formula & symmetry & case & method & remark & result \\
\hline
YAgS$_2$ & Pnma & neutral native yttrium interstitial, 32-atom cell & r²SCAN & - & computed widest gap near the Fermi level 1.231 eV; computed gap between filled and empty levels 0.000 eV \\
NiBiSe & P213 & (001) surface, 12.3 Å film & optB86b-vdW & - & work function 4.5 eV \\
SnTeS4 & C2/m & sheet, 2 layers & HSE06+D3 & - & computed smallest direct gap 1.573 eV \\
ZrVB$_4$ & P6/mmm & yttrium-for-zirconium substitution, 1 in 4 & r²SCAN & - & density of states within about 0.4 eV of the Fermi level 0.277 states/eV per atom \\
Pu$_2$O$_2$S & P$\bar{3}$m1 & - & PBEsol+SOC & - & largest spin moment on one atom 4.550 μB; largest orbital moment on one atom, in size 2.120 μB \\
Ru$_3$Co$_5$ & Pmm2 & - & r²SCAN & - & density 10.41 g/cm³; mean distance to the nearest neighbour 2.475 Å; lattice constant a 2.637 Å; lattice constant b 4.126 Å; lattice constant c 8.767 Å; mean distance from Co to its 12 nearest neighbours 2.541 Å \\
ScCoSn$_4$ & Fmmm & rhodium-for-cobalt substitution, 1 in 4 & WC & doubtful: it includes the strain energy of another functional's geometry & substitution energy -1.1 eV \\
GdP$_5$ & P2$_1$/m & - & TASK & - & net moment 1.2 μB/atom \\
ordered Sc$_2$Mo$_{0.5}$W$_{0.5}$O$_6$ & Amm2 & - & r²SCAN & - & mean electron mass 2.51 m_e \\
ordered CuIn$_{0.5}$Al$_{0.5}$O$_2$ & Pmma & - & LDA & - & computed widest gap near the Fermi level 0.870 eV; computed gap between filled and empty levels 0.870 eV \\
Sr$_3$TiFe$_2$O$_9$ & P$\bar{3}$m1 & neutral oxygen monovacancy (next to 1 Fe and 1 Ti), 45-atom cell & HSE06 & - & density of states within about 0.4 eV of the Fermi level 0.021 states/eV per atom; spin polarisation near the Fermi level 99.99 %; net spin moment of the cell 26 μB; largest spin moment on one atom 3.955 μB \\
(010) ordered In$_{0.5}$Ga$_{0.5}$S surface & P2$_1$/m & 11.0 Å film & LDA & - & computed band gap 1.2 eV \\
CaCrF$_6$ & R$\bar{3}$ & zinc-for-calcium substitution, 1 in 4 & r²SCANh & doubtful & computed widest gap near the Fermi level 2.184 eV \\
(010) Y$_6$As$_5$Bi surface & C2/m & 6.2 Å film & PBEsol & - & density of states within about 0.2 eV of the Fermi level 0.466 states/eV per atom \\
BaO6Br2 & C2/c & neutral Br vacancy, 36-atom cell, from the pure elements & PBEsol & - & defect formation energy 1.2 eV \\
FeZrF$_6$ & Fm$\bar{3}$m & - & r²SCAN+rVV10 & doubtful: the run may have ended in a false, metastable or unconverged electronic or spin state & density of states within about 0.4 eV of the Fermi level 0.502 states/eV per atom \\
2H-VSe$_2$ & - & - & rVV10 & - & lattice constant a 3.392 Å; lattice constant c 12.59 Å; density 5.531 g/cm³; mean distance to the nearest neighbour 2.530 Å; mean spacing of the layers 6.295 Å \\
CaRhCu$_4$ & F$\bar{4}$3m & neutral calcium monovacancy, 24-atom cell, from the pure elements & HSE06 & doubtful: it includes the strain energy of another functional's geometry & defect formation energy 2.9 eV \\
RhCo$_5$Pt$_2$ & I4/mmm & neutral rhodium monovacancy, 32-atom cell, from the pure elements & PBEsol & - & defect formation energy 1.8 eV \\
Zr$_4$Co$_7$Ge$_6$ & Im$\bar{3}$m & strontium-for-zirconium substitution, 1 in 8 & HSE06 & - & substitution energy 2.3 eV \\
ZnBi$_2$F$_{12}$ & - & oxygen-for-fluorine substitution (site 2 of 6) in a sheet, 2.78% O & HSE06 & doubtful: the result may have an error that comes from the set-up or the analysis & computed widest gap near the Fermi level 3.883 eV \\
(100) Ag$_2$SiS$_3$ surface & Cmc2$_1$ & 17.1 Å film & PBEsol & - & computed smallest direct gap 1.575 eV \\
(110) Ti$_4$IrAu surface & P4/mmm & 8.6 Å film & HSE06 & - & work function 4.1 eV \\
tetragonal spinel GeCu$_2$O$_4$ & - & selenium-for-copper substitution, 1 in 8 & BEEF-vdW & not the ground state; doubtful: the moment doesn't fit the electron count, so bands are partly filled on this k-mesh & computed widest gap near the Fermi level 0.791 eV; computed gap between filled and empty levels 0.000 eV \\